gaseous SiCpF3⁻, doublet, anion of: (cyclopentadienyl)trifluorosilane
functional: ωB97X-D3(BJ)
remark: the ion is at best metastable
lowest Hirshfeld spin population on one F atom: 0.02
highest Hirshfeld spin population on one F atom: 0.10

amorphous In-Ga-Zn oxide (In:Ga:Zn = 3:1:2), Zn atom (neighbours O at 1.87, 1.91, 2.07 and 2.23 Å; H at 1.96 Å; nearest metal Zn at 2.88 Å; 1.96 Å from the defect) at an O vacancy holding two H (charge +1; as two H on metals; the missing O was bonded to 2 In, 1 Ga and 1 Zn; nearest metals In at 2.1 Å, In at 2.1 Å, Ga at 2.3 Å, Zn at 2.8 Å and Ga at 3.3 Å)
functional: LAK on r2SCAN geometries
remark: a learned potential made the glass; the isotropic part lacks core polarization; this form is never the stable one in HSE06
isotropic ⁶⁷Zn hyperfine coupling: -42.8 MHz
principal ⁶⁷Zn hyperfine value (smallest in size): -35.3 MHz
principal ⁶⁷Zn hyperfine value (middle in size): -37.9 MHz
principal ⁶⁷Zn hyperfine value (largest in size): -55.4 MHz

clean (110) facet of W, bis(tert-butylimido)bis(dimethylamido)molybdenum adsorbed on a full inhibitor layer of bis(dimethylamino)dimethylsilane (bound by SiMe2(NMe2)2 → SiC4H12N* + C2H6N*; 1.3 per nm²), less one molecule per cell,, 1.48 nm² supercell, gas pressure 10 Pa
functional: transition-state theory on optB88-vdW//r2SCAN+rVV10
remark: not checked against measurements; with estimated vibrations
log10 of the equilibrium fractional coverage by the intact molecule, ignoring reactions (250 °C): -4.7

CHNH2(ads) on Ni(111)
functional: rev-vdW-DF2
net Bader charge on the adsorbate: -0.22 e
work function change on adsorption (one adsorbate per 0.85 nm²): -0.98 eV
highest harmonic wavenumber of the adsorbate: 3387 cm-1

CH3 adsorbed on the Ru(0001) surface precovered with 13.8 × 10^14 CH/cm², slab cell with a surface area of 1.02 nm²
functional: RPBE//rev-vdW-DF2
remark: the same calculation in rev-vdW-DF2 missed its lab check on clean surfaces
adsorption energy (negative if bound): -0.03 eV
change in adsorption energy from the clean surface (positive if weaker): 1.75 eV

gaseous AlMeI, name: iodo(methyl)aluminium
functional: ωB97M-V//ωB97X-D3(BJ)
change in the cation's energy on relaxing from the neutral's geometry: -0.90 eV
change in the anion's energy on relaxing from the neutral's geometry: -0.51 eV

polar orthorhombic (Pca21) Hf0.5Zr0.5O2 with Ca on 3.12% of the cation sites and compensating vacancies on 1.56% of the O sites, film orientation (001), biaxial strain -3%, alloy model: one Zr16Hf15CaO63 SQS, domain state: single, tensor axes: 1 = long axis, 3 = P direction from the fluorite reference
functional: r²SCAN
remark: not checked against measurements; functionals disagree widely
piezoelectric constant e33: -0.24 C/m²

Ba–W pair (neutral atoms, isolated), spin-polarized (unrestricted), lowest state found
functional: scalar-relativistic r2SCAN
expectation value of S² (2.6 Å apart): 6.23

wet-etch reaction in which aqueous F⁻ breaks the Ge-H bond of a Ge(SiH3)2F-H cluster modeling SiGe, 3 added explicit waters, c(etchant) = 1 mol/L, along the associative path
functional: ωB97M-V/C-PCM//B3LYP-D4
remark: this method missed its lab check
Gibbs energy of the reactant complex relative to the separated reactants (25 °C): 26.3 kJ/mol
Gibbs energy of the first transition state relative to the separated reactants (Ge-O forms and 2 H transfers, 25 °C): 57.1 kJ/mol
Gibbs energy of the intermediate relative to the separated reactants (adduct, 25 °C): 34.3 kJ/mol
Gibbs energy of the second transition state relative to the separated reactants (Ge-F forms, Ge-H breaks and 2 H transfers, 25 °C): 147.2 kJ/mol
Gibbs energy of the product complex relative to the separated reactants (25 °C): -6.9 kJ/mol

reaction Ti(N(CH3)2)3(Cp)* → Ti(N(CH3)2)3* + (Cp)* on Al-terminated γ-TiAl(110)
functional: harmonic transition-state theory on r2SCAN+rVV10//rev-vdW-DF2
remark: the same calculation in rev-vdW-DF2 missed its lab check on barriers; no saddle, and the path may rise further; the slab's lower magnetic state isn't used
log10 of the forward rate constant in s⁻¹ (200 °C): 5.4
log10 of the forward rate constant in s⁻¹ (300 °C): 6.7
log10 of the forward rate constant in s⁻¹ (400 °C): 7.5
log10 of the backward rate constant in s⁻¹ (300 °C, per site at unit coverages): -3.1
log10 of the reaction probability per collision from the gas (300 °C): -4.3

HF2⁻-induced Si–O scission of Si(NHSiH3)(OSiH3)(OH)-OSiH3 (SiON cluster model) in water, 3 added explicit waters, c(etchant) = 1 mol/L, along the associative path
functional: LC-ωPBE-D3(BJ)/SMD//B3LYP-D4
remark: this method missed its lab check
Gibbs energy barrier at 25 °C (largest rise from the reactants or any minimum reached first): 50.4 kJ/mol
log10 of the Eyring rate per bond in s⁻¹ (25 °C, 1 mol/L of etchant): 4.0

the second transition state in the aqueous cleavage of the Ge-Ge bond of Ge(GeH3)(OH)2-GeH3 (a cluster model of germanium) by NH3, 3 further explicit waters, etchant at 1 mol/L, direct path with no adduct; at this point: H transfer
functional: B3LYP-D4/C-PCM
Ge-Ge distance (bond to the leaving group): 4.132 Å
magnitude of the imaginary frequency: 1372 cm-1